DFT results

When Pt2CrO7 [Pm] is calculated with r²SCAN+rVV10, the density is 8.48 g/cm³, the energy above competing phases is 56 meV/atom, the cohesive energy is 4.62 eV/atom and the states at Fermi level is 0.13 per eV per atom.
We ran r²SCAN+rVV10 on indium niobium telluride (InNbTe3) [#2] and found that its density is 6.30 g/cm³, its energy above competing phases is 28 meV/atom, its cohesive energy is 3.86 eV/atom and its states at Fermi level is 0.38 per eV per atom.
We ran DFT-r2SCAN on indium carbide (In3C) [#14] and found that its density is 6.53 g/cm³, its cohesive energy is 3.67 eV/atom and its states at Fermi level is 0.34 per eV per atom.
We ran r²SCAN+rVV10 on Pd2S [P21212] and found that its density is 8.13 g/cm³, its energy above competing phases is 49 meV/atom, its cohesive energy is 4.28 eV/atom and its states at Fermi level is 0.31 per eV per atom.